Simulation summary

With r2SCAN with half a core hole, we obtain for an O atom (neighbours Zn at 1.90 Å (which has 4 O), In at 2.08 Å (4 O), Zn at 2.16 Å (4 O), In at 2.23 Å (5 O); 3.98 Å from the defect) at an O vacancy (charge +2; the missing O was bonded to 3 In and 1 Zn; nearest metals In at 2.4 Å, In at 2.6 Å, Zn at 2.8 Å, In at 3.2 Å and Zn at 3.3 Å) in low-density a-InGaZnO<sub>4</sub> (ρ = 5.24 g/cm³) (1 eV broadening, energies calibrated against the measured ZnO peak) (remark: not checked against measurements; a learned potential made the glass; includes a lasting rearrangement of the glass) an O K-edge absorption cross section at the 1st of 4 peaks of 0.94 Mb, a peak absorption cross section at the oxygen K edge (2nd peak out of 4) of 1.00 Mb, an O K-edge XANES intensity at the top of peak 3 of 4 (as a cross section) of 0.80 Mb and a maximum cross-section of the 4th of 4 peaks in the O K-edge absorption spectrum of 0.48 Mb.
With transition-state theory on HSE06-D3(BJ)//r2SCAN+rVV10, we obtain for the etch step (*NH)3SiF + HF(g) + H2O(g) → (*NH)2SiF2 + *NH2 + H2O(g) (HF breaking the Si-N back bond, with H2O as the proton's relay; NH in place of three of the site's O neighbours) on α-cristobalite SiO2(101) with 4.9 single silanols per nm² (1.63 nm² cell) (remark: r2SCAN+rVV10 missed its lab check on barriers; a lower path may exist) a log10 of the rate constant (s⁻¹) from the adsorbed state at 25 °C of -11.3, a log10 of the rate constant (s⁻¹) from the adsorbed state at 250 °C of -1.6 and a log10 of the rate constant (s⁻¹) from the adsorbed state at 600 °C of 3.5.